Al₃Nb₂ (P4/m, #83), at the lattice parameters of Zr₂Al₃ | r2SCAN-L | DOS within ~0.2 eV of E_F: 0.570 states/eV per atom
BiSe₃Tl (R3m, #160) | HSE06+D3(BJ) | mean atomic volume: 26.1 A^3/atom